DFT results

- SnGa2Co3Ge in C2/c, monoclinic: HISS (remark: doubtful: it includes the strain energy of another functional's geometry) mixing energy relative to Co3Ga2Ge2 and Co3Ga2Sn2 in the Immm structure -50.93 meV atom⁻¹